First-principles data

The etch step (*Si)2(*SiH)Si• + HCl(g) → (*Si)2(*SiH)SiCl + H(g) (the dangling bond taking Cl from HCl) on Si(100)-2×1 with the dangling bond of every dimer atom saturated by one H (computational cell spanning 1.18 nm² in the surface plane) was studied in r2SCAN+rVV10, where its Si-Cl distance at the transition state (a bond that the reaction forms) equals 2.26 Å, its chlorine–hydrogen separation in the transition state for the bond that breaks equals 1.66 Å and its TS imaginary frequency (lower bound) equals 652 1/cm.